Formula, Symmetry, Method, Remark, E_form [eV/atom]
MnO6RuSr3, R-3c, PBE+U, -, -2.55
HgSeTeZn, Pmm2, RPBE+D3, doubtful: it includes the strain energy of another functional's geometry, -0.27
GaInO6Sc2, P-3m1, DFT (LDA), -, -2.82
Cd2ReC2, Imm2, DFT (PBEsol), -, 1.08